Task: estimate the r²SCAN result for NbVMo4 [No. 65].
Answer: intrinsic resistivity at 300 K 5.5 uOhm cm